Within DFT-HSE06, a N_{i} center in monoclinic Ga2O3 (charge +2, spin 1/2, about C1 symmetry, nucleus: Ga with 6 O at 1.89 to 2.21 Å, 2.78 Å from the atom with the most spin) (remark: the isotropic part lacks core polarization) is found to have an isotropic ⁶⁹Ga hyperfine coupling a of 35.6 MHz and an axial ⁶⁹Ga hyperfine coupling b (A∥ = a + 2b) of 2.00 MHz. AlCl3 on amorphous SiO2 (4.1 F per nm²) (0.69 intact molecules per nm²) was studied in ωB97M-V//r²SCAN+rVV10 (remark: not checked against measurements; one small patch, and a learned potential made the glass; the surface is metastable, as it has a lower form), where its adsorption energy (against half a free Al2Cl6 molecule) equals -0.20 eV. Within harmonic transition-state theory on optB88-vdW//rev-vdW-DF2, the reaction AlH3F* → AlH2F* + H* on Al-terminated γ-TiAl(110) (remark: the same calculation in rev-vdW-DF2 missed its lab check on barriers; a bond is so stretched that an adsorbate may be little more than its pieces) is found to have a log10 of the forward rate constant in s⁻¹ (200 °C) of 10.5, a log10 of the forward rate constant in s⁻¹ (300 °C) of 10.9, a log10 of the forward rate constant in s⁻¹ (400 °C) of 11.3 and a log10 of the backward rate constant in s⁻¹ (300 °C, per site at unit coverages) of 9.9. Sb substituting for Cu at the (111) coherent twin boundary in Cu (Fm-3m) was studied in DFT-r2SCAN (remark: not checked against measurements), where its segregation energy (on the site nearest the fault plane, negative if bound) equals -0.078 eV. InGaZnO4 (R3m) with Ti on 11.1% of the Ga sites (1.4×10²¹ cm⁻³) (crystal with Ga and Zn in separate layers, periodic array of neutral dopants, at the undoped r2SCAN lattice, no spin-orbit coupling) was studied in LAK on r²SCAN geometries (remark: not checked against measurements), where its Fermi level above the conduction band edge (undoped host with as many electrons in jellium) equals 1.312 eV. An O atom (neighbours Ga at 1.87 Å (which has 4 O), Zn at 1.94 Å (5 O), Zn at 2.07 Å (4 O)) in amorphous InGaZnO4 (defect-free, quenched sample 5) was studied in HSE06 ΔSCF on r²SCAN geometries (remark: not checked against measurements; a learned potential made the glass), where its core-level O 1s binding-energy shift (relative to its element's mean in the defect-free film) equals -0.78 eV. Within r²SCAN (VASP), Ge on Si's site at the single Shockley stacking fault (3,1) on (0001) in SiC (P63mc) (4H polytype, Zhdanov numbers counted towards the Si face, charge 0, relative to its hexagonal site in the bulk) (remark: not checked against measurements) is found to have a site energy (0.9 Å from the fault's middle towards the anion face, in cubic stacking) of 0.020 eV, a site energy (1.6 Å from the fault's middle towards the cation face, in hexagonal stacking) of 0.001 eV, a site energy (3.5 Å from the fault's middle towards the anion face, in cubic stacking) of 0.032 eV, a site energy (4.1 Å from the fault's middle towards the cation face, in hexagonal stacking) of 0.012 eV and a site energy (13.5 Å from the fault's middle towards the anion face, in cubic stacking) of 0.034 eV. O_i in a-In-Ga-Zn-O (In:Ga:Zn = 2:1:1) (at a site where it rests at charge 0 as a peroxide ion, with O bonded to Ga at 1.87 Å, In at 2.22 Å, and O bonded to Zn at 2.12 Å, In at 2.13 Å, In at 2.50 Å, Fermi level at the conduction band minimum, against ½O2) was studied in DFT-HSE06 (remark: a learned potential made the glass; not checked against measurements, and a related check on crystals missed; one site in one model), where its formation energy (charge 0) equals 1.30 eV. the wet-etch step in which aqueous H3O⁺ cleaves the Si-Si bond of the Si cluster model SiH(SiH3)(OH)-SiH3 by acid hydrolysis (1 M etchant, 3 more waters treated explicitly, associative channel) was studied in r²SCAN-D4/SMD//B3LYP-D4 (remark: this method missed its lab check; probably too high, as the hydronium must stay beside the bond), where its Gibbs energy of the reactant complex relative to the separated reactants (25 °C) equals 25.1 kJ/mol, its Gibbs energy of the first transition state relative to the separated reactants (Si-O forms and H transfer, 25 °C) equals 59.6 kJ/mol, its Gibbs energy of the second transition state relative to the separated reactants (Si-Si breaks and 2 H transfers, 25 °C) equals 149.3 kJ/mol and its Gibbs energy of the product complex relative to the separated reactants (25 °C) equals -53.0 kJ/mol. The reaction SiMe3Cl → SiMe3* + Cl* (SiMe3Cl = chlorotrimethylsilane) on bare (110) face of tungsten (1.13 nm² periodic slab model) was studied in RPBE//r²SCAN+rVV10 (remark: not checked against measurements), where its reaction energy (from the separated reactants to the adsorbed products, with the surface annealed) equals -0.59 eV. polar orthorhombic (Pca21) ZrO2 with Ti on 6.25% of the cation sites ((111) film at -1% biaxial strain, one quasi-random Zr30Ti2O64 cell, uniform polarization reversal through the tetragonal structure) was studied in r²SCAN+rVV10 (remark: this method missed its lab check; real films switch at far lower fields), where its intrinsic coercive field from the path's steepest slope (forward) equals 9.4 MV/cm and its intrinsic coercive field from the path's steepest slope (backward) equals 9.0 MV/cm. Within PBEsol (partly with r²SCAN force constants) + T-matrix and Boltzmann transport, Cu incorporated on the B sublattice in cubic BAs (1E20 defects/cc, defect charge -2, free-carrier scattering off) (remark: the same calculation in r2SCAN missed its lab check on dopants that give free carriers) is found to have a reduction of the lattice thermal conductivity at 300 K of 88 % and an added thermal resistivity at 300 K of 6.0 m K/kW.